germanium at the coincidence-lattice interface of copper (111) with the (0001) face of β-phase Si3N4, one solute atom per 0.50 nm², matched at 9:1 surface cells, rotated by 0°, Si3N4 strained by -0.3% and -0.3%; r²SCAN (remark: not checked against measurements; an idealized interface, with no sites tried inside the Si3N4); energy change on moving the solute from a substitutional site in bulk Cu to the most stable segregation site -0.30 eV
Mo at the Σ5 (310)[001] symmetric tilt grain boundary in fcc Cu, one solute atom per 0.81 nm²; RPBE (remark: the same calculation in r2SCAN missed its lab check); energy change on moving the solute from a substitutional site in bulk Cu to the most stable segregation site -0.54 eV
interfacial P in the Cu(111)/Ta-TaN(0001) coincidence interface (Ta-terminated TaN, WC structure type), substituting for Cu 1.1 Å from the interface plane, one solute atom per 0.66 nm², matched at 4:3 surface cells, rotated by 30°, TaN strained by -0.6% and -0.6%; r²SCAN (remark: not checked against measurements; an idealized interface, with no sites tried inside the TaN); dopant or impurity segregation energy, bulk Cu substitutional site as zero (negative if trapped) -0.81 eV
Mn at the coincidence interface of Cu(111) with Si-terminated 3C-SiC(111), one solute atom per 0.72 nm², matched at 13:9 surface cells, rotated by 13.9°, SiC strained by -1.4% and -1.4%; GGA-PBEsol (remark: not checked against measurements; an idealized interface, with no sites tried inside the SiC); energy change on moving the solute from a substitutional site in bulk Cu to the most stable segregation site -0.34 eV